Calculated properties

trigonal Cd2RaSb2 (P-3m1), on the lattice of RaCd2As2 by HSE → theoretical minimum vertical band gap 1.068 eV